1. isolated system of one neutral cesium atom and one neutral tantalum atom, lowest electronic state found, classical scattering by the repulsive part of the potential, by centre-of-mass energy: scalar-relativistic LDA (remark: not checked against measurements) momentum-transfer cross section (at 100 eV) 5.86 Å², momentum-transfer cross section (at 300 eV) 3.76 Å², momentum-transfer cross section (at 1000 eV) 2.14 Å², momentum-transfer cross section (at 3000 eV) 1.20 Å²
2. gas-phase ion-pair formation e⁻ + tBuCOOH → CH3C(CH2)(CH3)C(O)OH⁺ (rearranged) + H⁻ + e⁻, parent molecule: pivalic acid: CCSD(T)//ωB97X-D3(BJ) (remark: not checked against measurements) thermochemical threshold energy at 0 K 10.49 eV
3. gas-phase reaction Hf(N(CH3)2)3Cp + C6H5OH → Hf(OC6H5)(N(CH3)2)3 + CpH, second reactant: a molecular model of a phenolic hydroxyl; surface modeled: an oxidised carbon mask, or a resist: PW6B95-D3(BJ)//ωB97X-D3(BJ) (remark: not checked against measurements) activation enthalpy at 298 K (from separated reactants, singlet path) 51.9 kJ/mol
4. the reaction iPr-amd* + H2O* → HiPr-amd* + OH* on Co(0001), HiPr-amd: N,N'-diisopropylacetamidine, iPr-amd: N,N'-diisopropylacetamidinate: RPBE//rev-vdW-DF2 (remark: not checked against measurements) reaction energy (each species adsorbed separately) 0.16 eV
5. gas-phase reaction Ir(iPr-amd)(C2H4)2 + NH3 → Ir(NH2)(C2H4)2 + HiPr-amd, iPr-amd: N,N'-diisopropylacetamidinato: ωB97M-V//PBE0-D3(BJ) (remark: not checked against measurements) reaction enthalpy at 298 K 140.7 kJ/mol, Gibbs energy of reaction at 298 K and 1 bar 120 kJ/mol, Gibbs energy of reaction at 500 K and 1 bar 107 kJ/mol, Gibbs energy of reaction at 700 K and 1 bar 93 kJ/mol
6. hexafluorobutadiene adsorbed on Si0.5Ge0.5(100)-(2×1), with one H on each dimer atom, coverage 0.82 per nm², intact: HSE06-D3//r²SCAN+rVV10 (remark: not checked against measurements; one random arrangement of the alloy; at best metastable, as a reacted form is lower in r2SCAN+rVV10) adsorption energy (negative if bound) -0.32 eV
7. the reaction Ru(cyclo[CCHCHCHCH])* → Ru* + cyclo[CCHCHCHCH]* on Ru(10-15): harmonic transition-state theory on optB88-vdW//rev-vdW-DF2 (remark: the same calculation in rev-vdW-DF2 missed its lab check on barriers) log10 of the forward rate constant in s⁻¹ (200 °C) 3.5, log10 of the forward rate constant in s⁻¹ (300 °C) 5.1, log10 of the forward rate constant in s⁻¹ (400 °C) 6.3, log10 of the backward rate constant in s⁻¹ (300 °C, per site at unit coverages) 4.9
8. amorphous InGaZnO_x (In/Ga/Zn molar ratio 1/3/6), O atom (neighbours Ga at 1.80 Å (which has 4 O), Zn at 1.96 Å (5 O), In at 2.14 Å (5 O)), defect-free, quenched sample 2, 1 eV broadening, energy scale calibrated to ZnO's measured peak: LAK with a full core hole on r²SCAN geometries (remark: not checked against measurements; a learned potential made the glass) peak cross-section of the O K-edge absorption (1st of 3 peaks) 0.78 Mb, peak cross-section of the O K-edge absorption (2nd of 3 peaks) 0.82 Mb, peak cross-section of the O K-edge absorption (3rd of 3 peaks) 1.00 Mb
9. Hf0.5Zr0.5O2:Ba (Pca2₁, 3.12% cation-site substitution, 1.56% of O sites vacant for charge balance), (111) film at +1% biaxial strain, one quasi-random Zr16Hf15BaO63 cell, single domain, axis 1 the long one and 3 along the polarization as counted from fluorite: r²SCAN+rVV10 (remark: not checked against measurements) piezoelectric constant d33,f of a clamped film (along its normal) -2.22 pm/V
10. interstitial O in amorphous Ga2O3, at a site where it rests at charge 0 as a peroxide ion, with O bonded to Ga at 2.07 Å, Ga at 2.08 Å, and O bonded to Ga at 1.92 Å, Ga at 1.96 Å: DFT-r2SCAN (remark: a learned potential made the glass; not checked against measurements, and a related check on crystals missed; the RPA puts such levels lower in energy; one site in one model) transition level below conduction band (0/-2) 1.20 eV
11. LuNiSi2 in No. 63, r2SCAN structure, axes a < c < b: LAK ballistic conductance per area (across the (001) plane) 0.590 ×10¹⁵ S/m², ballistic conductance per area (across the (100) plane) 0.549 ×10¹⁵ S/m², ballistic conductance per area (across the (010) plane) 0.424 ×10¹⁵ S/m², ballistic conductance per area (across the (110) plane) 0.548 ×10¹⁵ S/m², ballistic conductance per area (across the (101) plane) 0.562 ×10¹⁵ S/m², ballistic conductance per area (across the (011) plane) 0.586 ×10¹⁵ S/m²
12. diamond cubic Si, substitutional Zn impurity paired with the Fe interstitial, charge 0, spin 2, about Cs symmetry, nucleus: Si with 4 Si at 2.34 to 2.41 Å and 1 Fe at 2.48 Å, 2.48 Å from the atom with the most spin, mean of 2 alike: DFT-HSE06 (remark: the isotropic part lacks core polarization) isotropic ²⁹Si hyperfine coupling a 3.25 MHz, axial ²⁹Si hyperfine coupling b (A∥ = a + 2b) 0.95 MHz
13. amorphous InGaZnO4 with 6.9 OH per nm², reaction O-In(acac)2* + H2O → O-In(OH)(acac)* + Hacac (co-reactant's ligand exchange; following O-H* + In(acac)3 → O-In(acac)2* + Hacac; the grafted In is bonded to two O of the surface), 1.16 nm² cell: RPBE//r²SCAN+rVV10 (remark: r2SCAN+rVV10 missed its lab check on barriers; a higher saddle may lie on the way; one patch of a glass that a learned potential made) activation barrier (from the adsorbed state) 1.05 eV, transition-state energy (relative to the separated reactants) 0.40 eV, reverse barrier (from an intermediate) 0.36 eV, overall barrier (largest rise from any state to a later one, desorption included) 1.26 eV
14. Al in No. 225, Ti on Al's site at the 1/2⟨110⟩ edge dislocation, Burgers vector 1/2⟨110⟩, line along ⟨112⟩, glide plane (111), one defect per 9.8 Å of line: DFT-PBEsol (remark: the same calculation in r2SCAN missed its lab check; only the best place tried, as it's hardly bound or is repelled) binding energy to the dislocation (positive if they attract) -0.01 eV
15. gas-phase reaction GaBr3(SMe2) → GaBr3 + Me2S: CCSD(T)//PBE0-D3(BJ) bond dissociation enthalpy at 298 K 107.3 kJ/mol
16. a-Hf2Si2O5N2, reaction Hf-N + NH3 → Hf-NH2 + H-N of one molecule with one Hf-N bond, at one 2 Å bond picked as typical, with the attacked Hf bonded to 5 O and 1 N, and the leaving N to 2 Si and 1 Hf at angles of 100° and 139° to the bond: r²SCAN+rVV10 (remark: a learned potential made the glass; other bonds change too; the attacked bond doesn't fully break) zero-point correction to the reaction energy (from the free gas and the empty glass) 0.15 eV
17. amorphous In-Zn-O with In:Zn = 1:2, Zn atom (bonded to 4 O at 1.89 to 2.12 Å), defect-free, quenched sample 2: r²SCAN with semicore states (remark: such values missed their lab check; a learned potential made the glass) quadrupole coupling C_Q of ⁶⁷Zn -28.4 MHz
18. pristine mixed-dimer-terminated InP(001)-2×4, reaction SiH4(g) → SiH3* + H* (dissociative adsorption; SiH3 goes to the P atom and H to the In atom) at the two atoms of one dimer (bare In and bare P), 2.77 nm² cell: HSE06-D3(BJ)//r²SCAN+rVV10 (remark: r2SCAN+rVV10 missed its lab check on barriers) activation barrier (from the adsorbed state) 0.72 eV, transition-state energy (relative to the separated reactants) 0.46 eV, reverse barrier 1.32 eV, overall barrier (largest rise from any state to a later one) 0.72 eV
19. baddeleyite (ZrO2), Os substitutional on Zr, net spin 2 μB at charge 0 and 1 μB at charge -1: DFT-r2SCAN mass-weighted displacement ΔQ between the charge states (0/-1) 1.41 amu^½ Å, largest displacement of an atom between the charge states (0/-1) 0.14 Å
20. adsorbate-free (111) surface of CoSi2 with Si/Co/Si as its top three atomic layers, surface Co atom (bonded to 7 Si, and to Cl of the adsorbate; 0.5 Å below the adsorbate-free surface's top heavy atom) beside reacted WCl5 (split into Cl2W (on Co and Si), 2 × Cl (on Si) and Cl (on Co and Si)), coverage 0.91 per nm²: r²SCAN ΔSCF on r²SCAN+rVV10 geometries (remark: its lab check passed, but had no case like this; other products may be lower) core-level Co 2p3/2 binding-energy shift (relative to the substrate's own line) -0.20 eV, initial-state part of the Co 2p3/2 shift (relative to the substrate's own line) -0.06 eV, final-state (screening) part of the Co 2p3/2 shift (relative to the substrate's own line) -0.14 eV
21. gas-phase dissociative electron attachment e⁻ + CH2SiMe3 → SiMe3⁻ + CH2, parent molecule: trimethylsilylmethyl radical: CCSD(T)//ωB97X-D3(BJ) (remark: not checked against measurements) thermochemical threshold energy at 0 K 3.43 eV
22. bcc Nb(110) / bcc Mo(110) junction, listed from the bottom up, strained by up to 2.4%, close-packed rows parallel: r²SCAN + Landauer transport (remark: this method missed its lab check; an idealized interface) specific resistance 0.825 fΩ m², mean electron reflection probability (incident from the lower Nb) 64.2 %, mean electron reflection probability (incident from the upper Mo) 42.1 %, Landauer conductance per area 0.6445 ×10¹⁵ S/m²
23. CH3NC(CH3)NCH* dissociation to CH3NC(CH3)NC* + H* on the CoSi(100) surface exposing both Co and Si: r²SCAN+rVV10//rev-vdW-DF2 (remark: the same calculation in rev-vdW-DF2 missed its lab check; the saddle has no imaginary mode on a rigid slab; a much lower path may exist; the slab's lower magnetic state isn't used) activation barrier from the adsorbed reactant 1.09 eV
24. the gas-phase dissociative electron attachment e⁻ + FeCpH(CO)2 → FeCpH(CO)⁻ + CO: r²SCAN-D4//ωB97X-D3(BJ) (remark: not checked against measurements) thermochemical threshold energy at 0 K 0.94 eV
25. CuS2 in No. 205, r2SCAN structure: LAK product ρλ of resistivity and mean free path (constant mean free path) 12.9 ×10⁻¹⁶ Ω m²
26. amorphous In-Ga-O with In:Ga = 2:1, O atom (neighbours In at 2.08 Å (which has 5 O), In at 2.15 Å (5 O), In at 2.15 Å (5 O), In at 2.42 Å (6 O)), defect-free, quenched sample 1: r²SCAN ΔSCF (remark: not checked against measurements; a learned potential made the glass) core-level O 1s binding-energy shift (relative to its element's mean in the defect-free film) -0.22 eV
27. NiAl in Pm-3m, in compression along [111], other stresses relaxed: DFT-r2SCAN (remark: past the first instability in r2SCAN) strain energy (at 12% compressive strain) 258.6 meV/atom, strain energy (at 14% compressive strain) 378.0 meV/atom, strain energy (at 16% compressive strain) 530.3 meV/atom, strain energy (at 18% compressive strain) 720.8 meV/atom, strain energy (at 20% compressive strain) 955.8 meV/atom, strain energy (at 22% compressive strain) 1242.7 meV/atom
28. RuAl in No. 221, free-standing 1.94 nm thick (100) film, 13 atomic layers, both faces Al-terminated: PBEsol + non-self-consistent spin-orbit coupling on rescaled r²SCAN geometries density of states at the Fermi level 0.624 states/(eV atom)
29. isolated system of one neutral carbon atom and one neutral bismuth atom, lowest electronic state found, relative to the separate atoms: scalar-relativistic r²SCAN (remark: not checked against measurements; lacks spin-orbit coupling, which matters here) interaction energy (1.4 Å apart) 7.650 eV, interaction energy (1.5 Å apart) 2.970 eV, interaction energy (1.6 Å apart) 0.060 eV, interaction energy (1.8 Å apart) -2.538 eV, interaction energy (2 Å apart) -2.978 eV
30. MnP-type NiSi in No. 62, Si vacancy: DFT-PBEsol (remark: not checked against measurements) lowest principal value of the elastic dipole (positive if it expands the crystal) -8.8 eV, middle principal value of the elastic dipole (positive if it expands the crystal) -7.2 eV, highest principal value of the elastic dipole (positive if it expands the crystal) -2.2 eV
31. amorphous In-Ga oxide (In:Ga = 3:1), O atom (bonded to 4 In; to 3 In without the defect; 3.60 Å from the defect) at interstitial H (charge +1; as a hydroxyl; nearest metals In at 2.7 Å, In at 2.8 Å, In at 2.8 Å, In at 3.0 Å and In at 3.0 Å): LAK on r²SCAN geometries (remark: such values missed their lab check; a learned potential made the glass; includes a lasting rearrangement of the glass) quadrupole coupling C_Q of ¹⁷O 3.37 MHz
32. amorphous Ga-Zn-O with Ga:Zn = 1:2, Zn atom (bonded to 4 O; 3.91 Å from the defect) at an O vacancy (charge +2; the missing O was bonded to 1 Ga and 2 Zn; nearest metals Zn at 2.5 Å, Zn at 2.5 Å, Ga at 2.9 Å, Ga at 3.1 Å and Ga at 3.4 Å): HSE06 on r²SCAN geometries (remark: such values missed their lab check; a learned potential made the glass; includes a lasting rearrangement of the glass) quadrupole coupling C_Q of ⁶⁷Zn 30.6 MHz